DFT results

compound & space group & theory & result \\
\hline
Sc2Zr4C3S3 & #15 & r2SCAN meta-GGA & heat of formation -1.55 eV atom⁻¹ \\
Fr2Hg2F7 & #12 & r2SCAN meta-GGA & computed electronic band gap 0.00 eV \\
Sr2Pd6BiSb & C2/m & r2SCAN meta-GGA & computed electronic band gap 0.00 eV \\
B2 HoMg & - & r2SCAN meta-GGA & reflection dip wavelength λ_dip 480 nm; reflectance at the dip 51 % \\
CdSO4 & #63 & r2SCAN meta-GGA & average electron effective mass 0.45 m_e \\
SrRh6SbAs3 & P-6m2 & r2SCAN meta-GGA & electric field gradient Vzz at Sr -2.32 ×10²¹ V/m²; asymmetry parameter of the electric field gradient at Sr 0.00; absolute value of the nuclear quadrupole coupling constant of strontium 17.1 MHz; highest zero-field quadrupole resonance frequency of the Sr nuclei 2.85 MHz; electric field gradient Vzz at Sb -1.92 ×10²¹ V/m²; asymmetry parameter of the electric field gradient at Sb 0.00 \\
CsRb2CaBr5 & #71 & HSE06 hybrid DFT & computed smallest valence-to-conduction band separation at the same k-point 5.18 eV; computed band gap with SOC 5.11 eV \\
BaAlGe & #187 & r2SCAN meta-GGA & stiffness matrix element C11 112 GPa; stiffness matrix element C12 28.9 GPa; stiffness matrix element C13 21.3 GPa; stiffness matrix element C33 77.2 GPa; stiffness matrix element C44 36.2 GPa \\